DFT results

We ran r2SCAN on Mo substituting for Si at the coincidence interface of tetragonal MoSi2(110) with β-Si3N4(0001) (substituting for Si 0.4 Å from the interface plane, one antisite atom per 0.53 nm², matched at 3:1 surface cells, rotated by 29.9°, Si3N4 strained by 3.1% and 2.8%) (remark: not checked against measurements; an idealized interface, with no sites tried inside the Si3N4) and found that its solute segregation energy, referenced to a substitutional site in bulk MoSi2 (negative values favour segregation) is -2.60 eV.
When F on O's site in amorphous Ga-Zn oxide (Ga:Zn = 5:1) (at an O site originally bonded to Ga at 1.83 Å, Ga at 1.84 Å, Ga at 1.92 Å) is calculated with HISS (remark: a learned potential made the glass; not checked against measurements; one site in one model; the ion has left its site, so it's more like an interstitial near a neutral vacancy), the (-/+) thermodynamic transition level below the conduction band edge is 0.61 eV.
When a Ga atom (bonded to 4 O at 1.81 to 1.88 Å) in amorphous 2:2:1 indium-gallium-zinc oxide (pristine structure from quench run 2) is calculated with LAK on r2SCAN geometries (remark: such values missed their lab check; a learned potential made the glass), the nuclear quadrupole coupling constant C_Q of ⁷¹Ga is 11.0 MHz.
When C on Si's site next to O on N's site in beta-Si3N4 (P63/m) (charge 0, Cs symmetry, atom: the defect's O, with 2 Si as neighbours) is calculated with r2SCAN, the on-site force constant along the stiffest axis (all other atoms fixed) is 46.5 eV/Å², the middle eigenvalue of the on-site force-constant matrix with all other atoms held fixed is 16.4 eV/Å² and the minimum principal value of the onsite force-constant tensor Φii (all other atoms clamped) is 7.61 eV/Å².
We ran HSE06-D3(BJ)//r2SCAN+rVV10 on the etch step (*O)3Si(CF3) + H2O(g) → (*O)3Si(OH) + CHF3(g) (H2O replacing CF3) on α-cristobalite SiO2(101) surface with 4.9 single silanols/nm² (1.63 nm² surface cell) and found that its calculated electronic band gap of the thin slab prior to the step, with surface states included is 7.87 eV, its slab valence band maximum (VBM) including surface states, relative to vacuum, before reaction is -9.34 eV, its lowest unoccupied level of the slab relative to the vacuum level before reaction is -1.47 eV, its calculated transition-state bandgap of the thin slab with surface states is 5.97 eV, its calculated HOMO–LUMO gap of the thin slab after the step (including surface states, any gaseous product removed) is 7.75 eV and its slab HOMO energy vs. vacuum after reaction, with any gas-phase product removed is -9.20 eV.
When tetragonal (P42/nmc) Hf0.5Zr0.5O2 with Ce on 12.5% of the cation sites (clamped to the polar phase's (111) plane at -2% biaxial strain, in its own lowest orientation, one quasi-random Hf14Zr14Ce4O64 cell) is calculated with r2SCAN+rVV10 (remark: not checked against measurements; the tetragonal cell is distorted, and is tetragonal only on average), the minimum pseudocubic lattice parameter is 5.115 angstrom, the length of the middle pseudocubic axis is 5.122 angstrom and the longest edge of the pseudocubic cell is 5.246 angstrom.
We ran HSE06 ΔSCF on r2SCAN+rVV10 geometries on a C atom (in C3H10NSi; bonded to 3 H and Si; one of 3 alike) of reacted SiMe3(NHSiMe3) (split into C3H9Si (on O) and C3H10NSi (on Zr)) on pristine (-111) facet of m-ZrO2 (θ = 0.75 nm⁻²) (remark: its lab check passed, but had no case like this; other products may be lower) and found that its BE(C 1s) relative to E_vac of the surface prior to adsorption (single-line experimental calibration) is 289.15 eV.
We ran PBEsol ΔSCF on r2SCAN+rVV10 geometries on a surface Ga atom (bonded to 4 O, and to N of the adsorbate; 1.7 Å below the adsorbate-free surface's top heavy atom) beside intact adsorbed HfCp(NMe2)3 on pristine surface of amorphous InGaZnO4 (θ = 0.86 nm⁻²) (remark: its lab check passed, but had no case like this; one small patch, and a learned potential made the glass; its calibration, in a metal, may not carry over) and found that its BE(Ga 2p3/2) relative to E_vac of the surface prior to adsorption (single-line experimental calibration) is 1122.57 eV.
We ran RPA@PBEsol//r2SCAN+rVV10 on NH3(ads) on clean Mo(110) (adsorbed without dissociation, 0.89/nm²) (remark: not checked against measurements) and found that its binding energy to the surface (negative if bound) is -1.04 eV.
When adsorbed cyclic CH2CH2CH2CH2CH on the TiN(100) surface exposing both N and Ti is calculated with rev-vdW-DF2 (remark: this method missed its lab check), the formation energy with CH4(g) and H2(g) as reference states is 3.77 eV.
When a C atom (in C4H11OSi; bonded to 3 H and Si, and to Ru of the surface) of reacted SiMe3(OEt) (split into C4H11OSi (on Ru) and CH3 (on Ru)) on bare Ru(0001) (coverage 0.99 per nm²) is calculated with r2SCAN+rVV10 (remark: other products may be lower), the minimum C–H bond length is 1.09 angstrom, the maximum C–H bond length is 1.13 angstrom, the length of the C–Si bond is 1.91 angstrom, the adsorbate–surface C–Ru bond length is 2.59 angstrom and the height z (z = 0 at the top heavy atom of the adsorbate-free surface) is 2.6 angstrom.
When the reaction BN* → B* + N* on Si-terminated tetragonal WSi2(112) is calculated with harmonic transition-state theory on RPBE//rev-vdW-DF2 (remark: an adsorbed atom has sunk below the surface; the surface itself rearranges), the 300 °C reverse rate constant per site at unit coverages, log10(k/s⁻¹) is 1.7.
When the reaction ring-C6* → chain-C6* on Al/Ni-terminated NiAl(110) (chain-C6: a chain of bare carbon atoms, ring-C6: a ring of bare carbon atoms) is calculated with harmonic transition-state theory on optB88-vdW//rev-vdW-DF2 (remark: the same calculation in rev-vdW-DF2 missed its lab check on barriers), the decadic logarithm of the forward rate coefficient in s⁻¹ at 200 °C is 6.2, the decadic logarithm of the forward rate coefficient in s⁻¹ at 300 °C is 7.5, the decadic logarithm of the forward rate coefficient in s⁻¹ at 400 °C is 8.5 and the log10 kb(300 °C) in s⁻¹, backward reaction is -5.9.
When an As(Hf) center in monoclinic HfO2 (q = -1) is calculated with r2SCAN, the q_Bader(O) averaged over 2 atoms 3.5 Å from the defect center is -1.33 e, the q_Bader(Hf) averaged over 2 atoms 3.6 Å from the defect center is 2.65 e, the net atomic charge from Bader analysis for one Hf atom 3.7 Å from the center of the defect is 2.64 e and the net atomic charge from Bader analysis for one O atom 4.6 Å from the center of the defect is -1.29 e.
When Pt on Hf's site in HfZrO4 (Pc) (net spin 1 μB at charge +1 and 0 μB at charge 0) is calculated with DD-r2SCAN (remark: the host also self-traps holes; from an extrapolated curve; such barriers missed their lab check, and real ones can be far lower), the hole capture barrier Eb (classical, CCD, initial charge state q = 0) is 0.06 eV.
When an O atom (neighbours Ga at 1.83 Å (which has 4 O), Zn at 1.92 Å (4 O), In at 2.17 Å (5 O), In at 2.63 Å (6 O); 2.9 Å from the defect) at an O vacancy (charge +2; the missing O was bonded to 2 In and 1 Ga; nearest metals In at 2.3 Å, Ga at 2.4 Å, In at 2.4 Å, In at 2.7 Å and Ga at 3.5 Å) in amorphous In-Ga-Zn oxide (In:Ga:Zn = 2:1:1) is calculated with r2SCAN (remark: such values missed their lab check; a learned potential made the glass; includes a lasting rearrangement of the glass), the C_Q(¹⁷O) is 4.31 MHz and the η (EFG) is 0.30.
We ran PBEsol + harmonic transition-state theory on rescaled RPBE geometries and vibrations on migration of the F interstitial in cubic Co (#225) (FM spin configuration) (remark: not checked against measurements; most of the impurity would be trapped at vacancies, so a measured diffusivity would be lower) and found that its log10 of the diffusion coefficient in m²/s at 100 °C is -14.9, its log10 of the diffusion coefficient in m²/s at 400 °C is -11.2, its log10 of the diffusion coefficient in m²/s at 800 °C is -9.5, its diffusion activation energy Q (from the slope of the Arrhenius plot at 400 °C) is 0.61 eV and its log10 D0 (D0 in m²/s, T = 400 °C) is -6.6.
We ran r2SCAN-D4//ωB97X-D3(BJ) on the gas-phase dissociative electron attachment e⁻ + AsS → As⁻ + S (remark: not checked against measurements) and found that its reaction threshold energy from thermochemistry at 0 K is 3.26 eV.
When migration of the H interstitial in orthorhombic Si2N2O (#36) (path: the lowest for long-range travel along one line, charge +1) is calculated with PBEsol (remark: a rival form or path lies close; not checked against measurements), the migration volume ΔVm = ∂Em/∂P is 4.6 Å3, the rate of change of the diffusion barrier with equibiaxial tensile strain in the (001) plane is -50 meV/% and the slope of the hopping barrier versus tensile strain for uniaxial loading along [100] is 11 meV/%.
We ran ωB97M-V//ωB97X-D3(BJ) on the gas-phase dissociative electron attachment e⁻ + Mo(CO)4(SMe2) → Mo(CO)3(SMe2)⁻ + CO (remark: not checked against measurements) and found that its reaction threshold energy from thermochemistry at 0 K is 0.68 eV.
When the gas-phase dissociation Ru(PhEt)(cod)⁺ → Ru(PhEt)⁺ + cod (PhEt: ethylbenzene, cod: 1,5-cyclooctadiene) is calculated with ωB97M-V//ωB97X-D3(BJ) (remark: not checked against measurements), the D(0 K) is 3.57 eV.
When Al-to-Sc ligand transfer on Al/Sc-terminated Al3Sc(111) (Al(CH3CH(CH2)CH3)3Br* + ScBr2* → Al(CH3CH(CH2)CH3)2Br* + Sc(CH3CH(CH2)CH3)Br2*) is calculated with rev-vdW-DF2 (remark: the saddle is only one stage's, and another may be higher; DFT didn't follow the whole path), the length of the breaking Al-C bond in the transition state is 3.32 angstrom, the C–Sc distance in the transition state, forming bond is 2.27 angstrom, the magnitude of the TS imaginary frequency with the slab atoms held fixed is 50 cm^-1, the net QTAIM charge on the adsorbate in the transition state is -0.57 e and the E_ZPE(TS) − E_ZPE(IS) is -0.01 eV.
We ran r2SCAN with semicore states on an O atom (bonded to 3 Ga at 1.80 to 1.88 Å) in amorphous gallium-zinc oxide (1:1 Ga:Zn) (pristine structure from quench run 2) (remark: such values missed their lab check; a learned potential made the glass) and found that its C_Q(¹⁷O) is 4.60 MHz.
We ran LDA on the tetragonal polymorph of Hf0.5Zr0.5O2 (P42/nmc) with titanium replacing 12.5% of the host cations (zero stress, one Hf14Zr14Ti4O64 special quasirandom structure (SQS)) (remark: the same calculation in r2SCAN+rVV10 missed its lab check; the tetragonal cell is distorted, and is tetragonal only on average) and found that its mean static dielectric constant at fixed strain is 49.9, its smallest principal component of the clamped static dielectric tensor is 20.4, its median principal value of the static relative permittivity tensor, constant strain is 61.2 and its ε_max^S (static, largest principal value) is 68.2.
When the reaction C5H7O2* + H* → Hacac at a full inhibitor layer of acetylacetone (enol) (bound by Hacac + OH* → C5H7O2* + H2O; 3.6 per nm²) on amorphous Al2O3 with 7.2 OH/nm² (1.11 nm² supercell) is calculated with r2SCAN+rVV10 (remark: this method missed its lab check on layers' densities and losses; one patch of a glass that a learned potential made; the slab has a lower form), the barrier height is 1.15 eV, the ΔE_rxn to the adsorbed products is 0.52 eV, the overall reaction energy to the desorbed, non-interacting products is 1.17 eV and the energy of desorption of the volatile product is 0.65 eV.
When a single gas-phase pair of neutral Tc and Ba atoms (interaction energy as a fraction of the bare internuclear repulsion, lowest state identified) is calculated with scalar-relativistic r2SCAN (remark: not checked against measurements), the φ(r = 0.8 Å) is 0.0151, the φ(r = 0.9 Å) is 0.0108 and the φ(r = 1 Å) is 0.00767.
We ran DD-PBE0 on substitutional N at the O site in a-InGaZnO with In:Ga:Zn = 1:2:1 (O site with bonds to Ga (1.82, 1.90 Å) and In (2.20 Å) before defect formation, εF at the CBM, μ = ½E(N2) and ½E(O2)) (remark: a learned potential made the glass; not checked against measurements, and a related check on crystals missed; a single hole may be bound too weakly; one site in one model) and found that its formation energy in charge state 0 is 4.75 eV.
We ran CCSD(T)//ωB97X-D3(BJ) on the Se + OH dissociation channel of the isolated Se(OH) molecule (remark: not checked against measurements) and found that its BDE at 0 K is 2.77 eV.
We ran PBEsol ΔSCF on r2SCAN+rVV10 geometries on a C atom (in C8H13Pt; bonded to H and 2 C, and to 2 W of the surface; one of 2 alike) of reacted Pt(MeCp)Me3 (split into C8H13Pt (on W) and CH3 (on W)) on bare W(110) (coverage 0.88 per nm²) (remark: not checked against measurements; other products may be lower) and found that its core-level C 1s binding-energy shift (relative to C bonded to H, 2 C and Pt in gaseous Pt(MeCp)Me3, 1.43, 1.43 and 2.33 Å from its heavy neighbours, after adding the adsorbate-free surface's work function) is -0.71 eV.
When C54 TiSi2 (#70) (averaged over crystallographic orientations, no grain boundaries, Fuchs-Sondheimer p = 0, c > b > a) is calculated with r2SCAN + a Boltzmann size-effect model (remark: not checked against measurements; its bulk resistivity comes from a calculation that missed its lab check), the resistivity at 295 K for a film thickness of 5 nm is 23.0 μΩ·cm, the resistivity at 295 K for a film thickness of 10 nm is 17.2 μΩ·cm, the resistivity at 295 K for a film thickness of 20 nm is 14.0 μΩ·cm and the resistivity at 295 K for a film thickness of 50 nm is 12.1 μΩ·cm.
When cyclo[CH(SiH3)CHCHCHCH]* to cyclo[CH(SiH2)CHCHCHCH]* + H* over Ru/Si-terminated CsCl-type RuSi(110) is calculated with optB88-vdW//rev-vdW-DF2 (remark: not checked against measurements), the ΔE_rxn (species adsorbed separately) is -0.05 eV.
When ZrO2 in the tetragonal P42/nmc structure with Ba replacing 3.12% of the cations, charge-balanced by vacancies on 1.56% of the O sites (coherent with the (111) plane of the polar phase at -2% biaxial strain, in its own most stable orientation, one SQS supercell (Zr31BaO63)) is calculated with r2SCAN+rVV10 (remark: the tetragonal cell is distorted, and is tetragonal only on average), the Ba effective coordination number is 7.5, the average bond distance of Ba to its bonded neighbors is 2.588 angstrom, the Zr effective coordination number is 6.5, the average bond distance of Zr to its bonded neighbors is 2.142 angstrom, the O effective coordination number is 3.3 and the average bond distance of O to its bonded neighbors is 2.146 angstrom.